According to hybrid DFT (HSE06), tetragonal Ti<sub>3</sub>MoRh<sub>2</sub>(110) [P4/mmm] (6.6 Å film) (remark: doubtful: it includes the strain energy of another functional's geometry) has a surface energy γ of 2.38 J/m^2.

According to DFT (PBEsol), cubic K<sub>2</sub>NaCrF<sub>6</sub>(110) [Fm-3m] (11.7 Å film) has a surface energy γ of 0.46 J/m^2.

At the EAM (force field) level, orthorhombic Zr<sub>3</sub>Fe(100) [Cmcm] (8.1 Å film) shows a surface energy γ of 1.93 J/m^2.

According to DFT-LDA, tetragonal Y<sub>2</sub>ZnIn(110) [P4/mmm] (7.6 Å film) (remark: doubtful: it includes the strain energy of another functional's geometry) has a surface energy γ of 1.21 J/m^2.

According to SevenNet-0 (machine-learned potential), the (100) surface of AcZn2VN4 [I-42m] (10.7 Å film) has a surface energy γ of 0.95 J/m^2.

At the PET-OMat-S (machine-learned potential) level, hexagonal CoNi<sub>5</sub>(11-20) [P-6m2] (6.1 Å film) shows a surface energy γ of 2.43 J/m^2.

According to r2SCAN+SOC, cubic ScAgZnAl(110) [F-43m] (4.5 Å film) has a surface energy γ of 1.26 J/m^2.

At the DFT (r2SCAN) level, orthorhombic CsRbAuP(110) [Ama2] (12.2 Å film) shows a surface energy γ of 0.47 J/m^2.

According to DFT (PBEsol), trigonal Cd<sub>3</sub>HgS<sub>2</sub>Te<sub>2</sub>(11-20) [P3m1] (6.5 Å film) has a surface energy γ of 0.23 J/m^2.

At the MS-PBEl level, orthorhombic IrCuB(010) [Fdd2] (9.9 Å film) (remark: doubtful: it includes the strain energy of another functional's geometry) shows a surface energy γ of 2.02 J/m^2.

According to DFT (PBEsol), the (11-20) surface of CsYSnCl6 [P312] (7.2 Å film) has a surface energy γ of 0.15 J/m^2.

At the hybrid DFT (HSE06) level, tetragonal FeRh<sub>2</sub>Co(100) [I-4m2] (3.6 Å film) (remark: doubtful: it includes the strain energy of another functional's geometry) shows a surface energy γ of 1.98 J/m^2.

At the DFT (PBEsol) level, cubic ordered W<sub>0.25</sub>Mo<sub>0.75</sub>(110) [Fm-3m] (4.4 Å film) shows a surface energy γ of 3.11 J/m^2.

According to DFT (r2SCAN), rutile SnO<sub>2</sub>(101) (5.3 Å film) has a surface energy γ of 1.64 J/m^2.

According to EAM (force field), the (11-20) surface of Ni2Cu4Al [R3m] (3.8 Å film) has a surface energy γ of 1.73 J/m^2.

At the DFT (r2SCAN) level, orthorhombic LaO<sub>2</sub>(010) [Amm2] (7.4 Å film) shows a surface energy γ of 1.21 J/m^2.